First-principles data

According to rev-vdW-DF2, the Co_Cu defect 4.1 Å below the Cu(111) surface (remark: its moment differs between functionals, so its structure may too) has a change in the total magnetic moment of the slab of 0.9 μ_B.